Simulation summary

Calculations on the removal of one surface atom as GaF(g) on GaAs(110) surface carrying 1.5 adsorbed fluorine atoms per nm², with no adsorbates beforehand (1.35 nm² cell) with r²SCAN+rVV10 (remark: not checked against measurements; a rebuilt layer, which a real surface needn't reach; an upper bound) yield an energy cost of removal at the easiest site found, with any ligands abstracted from the surface of 2.74 eV.

With RPBE//r²SCAN+rVV10, we obtain for the removal of one surface atom as Au(g) on (111)-oriented gold with a clean surface (0.87 nm² cell) (remark: not checked against measurements; an upper bound) an energy cost of removal at the easiest site found, with any ligands abstracted from the surface of 3.02 eV.

With HSE06//r²SCAN+rVV10, we obtain for the removal of one surface atom as SiF2(g) on Si(111) slab with F surface coverage of 3.9 atoms per square nanometre, built from the bare (2×2) surface with adatoms and rest atoms (1.53 nm² cell) (remark: not checked against measurements; an upper bound) an energy cost of removal at the easiest site found, with any ligands abstracted from the surface of 3.43 eV.

With RPBE//r²SCAN+rVV10, we obtain for the removal of one surface atom as GeF(g) on Ge(111), with one H on each top Ge atom, after replacing 7.2 H per nm² by F (1.25 nm² cell) (remark: not checked against measurements; an upper bound) an energy cost of removal at the easiest site found, with any ligands abstracted from the surface of 2.77 eV.

Calculations on the removal of one surface atom as Nb(g) on I-covered Nb(110) at a coverage of 4.3 I atoms/nm², starting from the clean surface (0.92 nm² cell) with RPBE//r²SCAN+rVV10 (remark: not checked against measurements; an upper bound) yield an energy cost of removal at the easiest site found, with any ligands abstracted from the surface of 7.49 eV.

With RPBE//r²SCAN+rVV10, we obtain for the removal of one surface atom as SiCl4(g) on 4H-SiC(000-1), with one H on each top C atom, after replacing 6.1 H per nm² by Cl (0.98 nm² cell) (remark: not checked against measurements; an upper bound; on the hexagonally stacked one of this polytype's two terraces) an energy cost of removal at the easiest site found, with any ligands abstracted from the surface of 1.11 eV.